r2SCAN+rVV10 predicts that RhFe2Cl6 [Pnnm] has a largest atomic moment of 3.47 μB, a magnetisation of 0.00 T and a lead of parallel spins over the best other order of -15 meV per magnetic atom.